transition-state theory on r2SCAN+rVV10 (no better than guessing on published processes) predicts that the initial uptake of MoCl5 after the inhibitor 3-hexyne (100 Pa; a full layer wherever it stays) on bare Ru(0001) versus amorphous SiO2 with 4.1 OH per nm² (precursor at 10 Pa) (remark: this method missed its lab check on sticking probabilities; first steps on ideal surfaces, not a film's selectivity; one patch of a glass that a learned potential made; the slab has a lower form; this approach missed its lab check on selectivity; uptake on Ru(0001) is rough; uptake on SiO2 may be too low) has a log10 of the ratio of the uptake rate on Ru(0001) to that on SiO2 at 250 °C of 0.3.